DFT results

interstitial O near the a-HfO2/a-In3GaZn2O8 interface, 1.0 Å into the amorphous HfO2 from interface 1, bonded to 1 In + 2 O at charge +2, bonded to 1 Hf + 1 In + 1 Zn at charge -2 | DFT (r2SCAN) (remark: one site in one model; the glass itself may hold the carrier; the same calculation in HSE06 missed its lab check) | +1/0 trap level above the valence band edge of amorphous In3GaZn2O8 0.20 eV | 0/-2 trap level above the valence band edge of amorphous In3GaZn2O8 0.63 eV
substitutional Mg on an In site near the amorphous Al2O3/amorphous In3GaZn2O8 interface, 2.4 Å from interface 1 on the amorphous In3GaZn2O8 side | hybrid DFT (HSE06) (remark: one site in one model; a metastable level; the glass itself may hold the carrier; includes a wider rearrangement of the stack; this method missed its lab check) | +1/0 trap level above the valence band edge of amorphous In3GaZn2O8 1.94 eV